| crystal | case | functional | remark | result |
|---|---|---|---|---|
| breaking of the germanium–silicon bond of Ge(OSiH$_3$)(SiH$_3$)$_2$-SiH$_3$, a cluster mimicking SiGe covered by its native oxide, by the HF$_2$⁻ ion in water | 3 additional explicit water molecules, 1 M etchant, associative mechanism | r2SCAN-D4/SMD//B3LYP-D4 | this method missed its lab check; ωB97M-V's barriers for Ge and SiGe are far above those from measured etch rates | activation free energy at 25 °C (largest rise from the reactants or any earlier minimum) 142.2 kJ/mol; common logarithm of the transition-state theory (TST) rate per bond per second in 1 molar etchant at 25 °C -12.1 |
| rupture of the Si–O bond in the SiF$_2$-O moiety of the SiF$_2$O(SiH$_2$O) ring (a cluster mimicking strained SiO$_2$) by HF in aqueous medium | plus 3 explicit H2O, etchant conc. 1 M, proceeding associatively on a path other than the lowest found | r2SCAN-D4/SMD//B3LYP-D4 | this method missed its lab check; rough, as a constrained structure stands in for a saddle | activation free energy at 25 °C (largest rise from the reactants or any earlier minimum) 34.8 kJ/mol |
| hydrolytic cleavage of the Si–F bond in Si(OH)F$_2$-F in liquid water | associative reaction in pure water with 3 more waters included explicitly | r2SCAN-D4/SMD//B3LYP-D4 | this method missed its lab check | activation free energy at 25 °C (largest rise from the reactants or any earlier minimum) 24.9 kJ/mol; log10 of the Eyring rate constant per bond (s⁻¹) in pure water at 25 °C 8.4 |
| Si-Sn bond breaking by HF(aq) in SiGeSn modeled as a SiF$_3$-SnH$_3$ cluster | plus 3 explicit H2O, etchant conc. 1 M, proceeding associatively on a path other than the lowest found | r2SCAN-D4/SMD//B3LYP-D4 | this method missed its lab check | activation free energy at 25 °C (largest rise from the reactants or any earlier minimum) 43.7 kJ/mol |
| cleavage of the Ge–H bond in the germanium cluster model GeH(GeH$_3$)$_2$–H by NH$_3$ in aqueous solution | microsolvated by 3 additional H2O, c(etchant) = 1 mol/L, direct path without an adduct | PBE0-D3(BJ)/SMD//B3LYP-D4 | this method missed its lab check; ωB97M-V's barriers for Ge and SiGe are far above those from measured etch rates | activation free energy at 25 °C (largest rise from the reactants or any earlier minimum) 173.1 kJ/mol; common logarithm of the transition-state theory (TST) rate per bond per second in 1 molar etchant at 25 °C -17.5 |
| the aqueous oxidation of the Si-Si bond of SiH-Si across the dimer of a nine-atom cage cut from Si(100) and capped with H (a cluster model of silicon) by HO2⁻ | 3 further explicit waters, etchant at 1 mol/L, an alternative to the lowest path found, multistep oxidation | ωB97M-V/SMD//B3LYP-D4 | this method missed its lab check | activation free energy at 25 °C (largest rise from the reactants or any earlier minimum) 47.4 kJ/mol |
| the aqueous cleavage of the Si-N bond of Si(OH)3-NH2 (a cluster model of silicon nitride) by water | 3 further explicit waters, in pure water, associative path | ωB97M-V/SMD//B3LYP-D4 | this method missed its lab check; ωB97M-V's Si-N barriers are far below those from measured etch rates | activation free energy at 25 °C (largest rise from the reactants or any earlier minimum) 53.9 kJ/mol; log10 of the Eyring rate constant per bond (s⁻¹) in pure water at 25 °C 3.4 |
| aqueous-phase water attack on the phosphosilicate glass (PSG) model cluster PO(OH)$_2$-OSi(OH)$_3$ with rupture of the P–O bond | competing direct path, no adduct formed, not the lowest path found, 3 extra explicit waters, pure water | PBE0-D3(BJ)/SMD//B3LYP-D4 | this method missed its lab check | activation free energy at 25 °C (largest rise from the reactants or any earlier minimum) 155.2 kJ/mol |
| aqueous-phase Ge–O bond scission via O-attack of NH$_2$OH on the GeO$_2$ model cluster Ge(OH)$_3$-OGe(OH)$_3$ | 3 additional explicit water molecules, 1 M etchant, associative mechanism | r2SCAN-D4/SMD//B3LYP-D4 | this method missed its lab check | activation free energy at 25 °C (largest rise from the reactants or any earlier minimum) 47.3 kJ/mol; common logarithm of the transition-state theory (TST) rate per bond per second in 1 molar etchant at 25 °C 4.5 |
| HF$_2$⁻ attack on the phosphosilicate glass (PSG) model cluster PO(OH)$_2$-OPO(OH)$_2$ in water with rupture of the P–O bond | 3 additional explicit water molecules, 1 M etchant, associative mechanism | ωB97M-V/C-PCM//B3LYP-D4 | this method missed its lab check | activation free energy at 25 °C (largest rise from the reactants or any earlier minimum) 80.3 kJ/mol; common logarithm of the transition-state theory (TST) rate per bond per second in 1 molar etchant at 25 °C -1.3 |
| the aqueous cleavage of the Si-Br bond of Si(SiH3)3-Br (a cluster model of silicon after a halogen's etch) by HF | 2 further explicit waters, etchant at 1 mol/L, associative path | ωB97M-V/SMD//B3LYP-D4 | this method missed its lab check | activation free energy at 25 °C (largest rise from the reactants or any earlier minimum) 43.7 kJ/mol; common logarithm of the transition-state theory (TST) rate per bond per second in 1 molar etchant at 25 °C 5.1; log10 of the bimolecular Eyring rate constant per bond (L mol⁻¹ s⁻¹, 25 °C, dilute limit) 5.1 |
| the aqueous cleavage of the Si-N bond of Si(NH2)3-N(CH3)SiH3 (a cluster model of SiCN) by OH⁻ | 3 further explicit waters, etchant at 1 mol/L, associative path | ωB97M-V/C-PCM//B3LYP-D4 | this method missed its lab check; ωB97M-V's Si-N barriers are far below those from measured etch rates | activation free energy at 25 °C (largest rise from the reactants or any earlier minimum) 88.1 kJ/mol; common logarithm of the transition-state theory (TST) rate per bond per second in 1 molar etchant at 25 °C -2.6 |
| wet-etch step in which aqueous HF$_2$⁻ and NH$_4$⁺ together break the Ta-O bond of the Ta$_2$O$_5$ model TaO(OH)$_2$-OTaO(OH)$_2$ | via initial addition of the incoming ligand to the metal, 1 M etchant as a preformed complex, 3 added explicit waters | r2SCAN-D4/SMD//B3LYP-D4 | this method missed its lab check; rough, as its top isn't a saddle; the metal has fewer neighbors than in many solids, so may react far more easily than its film; the metal may hold too few waters; ωB97M-V's barriers on metals are below measured ones; forms with a further bridge, which can be much lower, were left out | activation free energy at 25 °C (largest rise from the reactants or any earlier minimum) 67.6 kJ/mol; log10 of the reaction rate per bond in 1/s from the Eyring equation at 25 °C with the preassociated etchant complex at 1 M 1.0 |
| the aqueous cleavage of the Si-Si bond of Si(SiH3)F2-SiH3 (a cluster model of silicon) by H2F3⁻ | 3 further explicit waters, etchant at 1 mol/L, associative path | ωB97M-V/SMD//B3LYP-D4 | this method missed its lab check; rough, as its top isn't a saddle | activation free energy at 25 °C (largest rise from the reactants or any earlier minimum) 65.5 kJ/mol; common logarithm of the transition-state theory (TST) rate per bond per second in 1 molar etchant at 25 °C 1.3; log10 of the bimolecular Eyring rate constant per bond (L mol⁻¹ s⁻¹, 25 °C, dilute limit) 2.2 |
| the aqueous cleavage of the Si-O bond of Si(OSiH3)F2-OSiH3 (a cluster model of SiO2) by H2F3⁻ | 3 further explicit waters, etchant at 1 mol/L, associative path | LC-ωPBE-D3(BJ)/SMD//B3LYP-D4 | this method missed its lab check | activation free energy at 25 °C (largest rise from the reactants or any earlier minimum) 40.0 kJ/mol; common logarithm of the transition-state theory (TST) rate per bond per second in 1 molar etchant at 25 °C 5.8 |
| Si-O bond breaking by HF(aq) in SiO$_2$ modeled as a Si(OH)$_3$-OSiH$_3$ cluster | no further explicit waters, etchant at 1 mol/L, an alternative to the lowest path found, associative path | ωB97M-V/SMD//B3LYP-D4 | this method missed its lab check | activation free energy at 25 °C (largest rise from the reactants or any earlier minimum) 96.0 kJ/mol |
| aqueous oxidation of the Si-As bond of Si(OH)3-AsH2 (a cluster model of arsenic-doped silicon) by peracetic acid | stepwise oxidation mechanism, 3 additional explicit waters, etchant concentration 1 mol/L | PBE0-D3(BJ)/SMD//B3LYP-D4 | this method missed its lab check; B3LYP-D4 and ωB97M-V disagree, so the saddle may be misplaced | activation free energy at 25 °C (largest rise from the reactants or any earlier minimum) 66.4 kJ/mol; common logarithm of the transition-state theory (TST) rate per bond per second in 1 molar etchant at 25 °C 1.2 |
| the aqueous cleavage of the Sn-O bond of Sn(OH)3-OSn(OH)2CH3 (a cluster model of a tin-oxo resist) by HF2⁻ | 3 further explicit waters, etchant at 1 mol/L, a second alternative to the lowest path found, a path on which the metal first binds the new group | r2SCAN-D4/SMD//B3LYP-D4 | this method missed its lab check; the metal has fewer neighbors than in many solids, so may react far more easily than its film; the metal may hold too few waters; ωB97M-V's barriers on metals are below measured ones; forms with a further bridge, which can be much lower, were left out | activation free energy at 25 °C (largest rise from the reactants or any earlier minimum) 56.5 kJ/mol |
| aqueous cleavage of the Ge-O bond of GeH3-OH by H2O2 (keeping its O-O bond) | 3 additional explicit water molecules, 1 M etchant, associative mechanism | r2SCAN-D4/SMD//B3LYP-D4 | this method missed its lab check | activation free energy at 25 °C (largest rise from the reactants or any earlier minimum) 68.2 kJ/mol; common logarithm of the transition-state theory (TST) rate per bond per second in 1 molar etchant at 25 °C 0.9 |
| aqueous cleavage of the Hf-O bond of Hf(OH)3-OY(OH)2(H2O) (a cluster model of doped or mixed HfO2) by OH⁻ | hydrolysis reaction, 3 additional explicit waters, etchant concentration 1 mol/L | LC-ωPBE-D3(BJ)/SMD//B3LYP-D4 | this method missed its lab check; the metal has fewer neighbors than in many solids, so may react far more easily than its film; the metal may hold too few waters; ωB97M-V's barriers on metals are below measured ones; forms with a further bridge, which can be much lower, were left out | activation free energy at 25 °C (largest rise from the reactants or any earlier minimum) 62.8 kJ/mol; common logarithm of the transition-state theory (TST) rate per bond per second in 1 molar etchant at 25 °C 1.8 |
| Si–N bond cleavage by aqueous H$_2$PO$_4$⁻ in the silicon nitride cluster model SiF$_3$-N(SiH$_3$)$_2$ | 3 additional explicit water molecules, 1 M etchant, associative mechanism, second alternative to the lowest pathway found | PBE0-D3(BJ)/SMD//B3LYP-D4 | this method missed its lab check; ωB97M-V's Si-N barriers are far below those from measured etch rates | activation free energy at 25 °C (largest rise from the reactants or any earlier minimum) 43.8 kJ/mol |
| the aqueous cleavage of the Si-Si bond of Si(SiH3)F2-SiH3 (a cluster model of silicon) by water (helped by F⁻) | 3 further explicit waters, etchant at 1 mol/L, associative path | ωB97M-V/SMD//B3LYP-D4 | this method missed its lab check | free energy of activation ΔG$_{act}$ (25 °C, max. rise from reactants or any prior minimum, even off-path) 70.1 kJ/mol; common logarithm of the transition-state theory (TST) rate per bond per second in 1 molar etchant at 25 °C 0.5; log10 of the bimolecular Eyring rate constant per bond (L mol⁻¹ s⁻¹, 25 °C, dilute limit) 3.5 |
| aqueous SiH(SiH$_3$)$_2$-H + H2O reaction (Si-H cleavage, Si cluster model) | associative reaction in pure water with 3 more waters included explicitly | LC-ωPBE-D3(BJ)/SMD//B3LYP-D4 | this method missed its lab check | activation free energy at 25 °C (largest rise from the reactants or any earlier minimum) 125.9 kJ/mol; log10 of the Eyring rate constant per bond (s⁻¹) in pure water at 25 °C -9.3 |
| aqueous cleavage of the Si-O bond of Si(CH(CH3)2)(OH)2-OSiH3 (a cluster model of a low-k film or a silane's monolayer) by HF with H3O⁺ | 3 further explicit waters, etchant at 1 mol/L, its parts already together, a second alternative to the lowest path found, associative path | LC-ωPBE-D3(BJ)/SMD//B3LYP-D4 | this method missed its lab check; a structure keeps a stray imaginary mode | activation free energy at 25 °C (largest rise from the reactants or any earlier minimum) 79.4 kJ/mol |
| aqueous cleavage of the Al-O bond of [Al(OH)3-OSi(OH)3]⁻ (a cluster model of a silicate of Al) by H2O2 (keeping its O-O bond) | pathway other than the lowest located, new ligand first coordinates at the metal center, 3 additional waters treated explicitly, 1 molar etchant | PBE0-D3(BJ)/SMD//B3LYP-D4 | this method missed its lab check; the metal has fewer neighbors than in many solids, so may react far more easily than its film; the metal may hold too few waters; ωB97M-V's barriers on metals are below measured ones; forms with a further bridge, which can be much lower, were left out | activation free energy at 25 °C (largest rise from the reactants or any earlier minimum) 81.9 kJ/mol |
| aqueous-phase acidic hydrolysis of the silicon–nitrogen bond by H$_3$O⁺ in silicon nitride modeled as the Si(NHSiH$_3$)(NH$_2$)$_2$-NH$_2$ cluster | 3 additional explicit water molecules, 1 M etchant, associative mechanism | r2SCAN-D4/SMD//B3LYP-D4 | this method missed its lab check; ωB97M-V's Si-N barriers are far below those from measured etch rates | activation free energy at 25 °C (largest rise from the reactants or any earlier minimum) 28.9 kJ/mol; common logarithm of the transition-state theory (TST) rate per bond per second in 1 molar etchant at 25 °C 7.7 |
| NH$_2$O⁻ attack on Si(SiH$_3$)$_3$-H (a cluster representing silicon) with Si–H cleavage in water | 3 additional explicit water molecules, 1 M etchant, associative mechanism | ωB97M-V/C-PCM//B3LYP-D4 | this method missed its lab check | activation free energy at 25 °C (largest rise from the reactants or any earlier minimum) 75.4 kJ/mol; common logarithm of the transition-state theory (TST) rate per bond per second in 1 molar etchant at 25 °C -0.4 |
| aqueous cleavage of the Si-O bond of C8H24O4Si4 (SMILES C[Si]1(C)O[Si](C)(C)O[Si:1](C)(C)[O:2][Si](C)(C)O1, between its mapped atoms) by acid hydrolysis with H3O⁺ | 3 added explicit waters, c(etchant) = 1 mol/L, direct no-adduct path instead of the lowest path located | PBE0-D3(BJ)/SMD//B3LYP-D4 | this method missed its lab check; probably too high, as the hydronium must stay beside the bond | activation free energy at 25 °C (largest rise from the reactants or any earlier minimum) 104.3 kJ/mol |
| wet chemical oxidation of the Si-Si bond of Si(SiH$_3$)(OH)$_2$-SiH$_3$ (Si cluster model) with aqueous H$_2$O$_2$ | stepwise oxidation mechanism, 3 additional explicit waters, etchant concentration 1 mol/L | ωB97M-V/SMD//B3LYP-D4 | this method missed its lab check | activation free energy at 25 °C (largest rise from the reactants or any earlier minimum) 86.6 kJ/mol; common logarithm of the transition-state theory (TST) rate per bond per second in 1 molar etchant at 25 °C -2.4; log10 of the bimolecular Eyring rate constant per bond (L mol⁻¹ s⁻¹, 25 °C, dilute limit) -2.4 |
| the aqueous cleavage of the Ga-O bond of Ga(OH)2(H2O)-OIn(OH)2(H2O) (a cluster model of an oxide of In, Ga, Zn or Sn, such as IGZO or ITO) by HF with H3O⁺ | 3 further explicit waters, etchant at 1 mol/L, its parts already together, a path on which the metal first binds the new group | ωB97M-V/C-PCM//B3LYP-D4 | this method missed its lab check; the metal has fewer neighbors than in many solids, so may react far more easily than its film; the metal may hold too few waters; ωB97M-V's barriers on metals are below measured ones; forms with a further bridge, which can be much lower, were left out | activation free energy at 25 °C (largest rise from the reactants or any earlier minimum) 64.9 kJ/mol; log10 of the reaction rate per bond in 1/s from the Eyring equation at 25 °C with the preassociated etchant complex at 1 M 1.4 |
| aqueous cleavage of the Si-O bond of Si(CH=CH2)(OH)2-OSiH3 (a cluster model of a low-k film or a silane's monolayer) by F⁻ | 3 additional explicit water molecules, 1 M etchant, associative mechanism | ωB97M-V/C-PCM//B3LYP-D4 | this method missed its lab check | activation free energy at 25 °C (largest rise from the reactants or any earlier minimum) 56.4 kJ/mol; common logarithm of the transition-state theory (TST) rate per bond per second in 1 molar etchant at 25 °C 2.9 |
| splitting of the silicon–oxygen bond in Si(OH)$_3$-OH by the joint action of HF and the H$_3$O⁺ cation in water | 3 additional explicit water molecules, 1 M preassociated etchant, associative pathway | ωB97M-V/C-PCM//B3LYP-D4 | this method missed its lab check | activation free energy at 25 °C (largest rise from the reactants or any earlier minimum) 66.6 kJ/mol; log10 of the reaction rate per bond in 1/s from the Eyring equation at 25 °C with the preassociated etchant complex at 1 M 1.1 |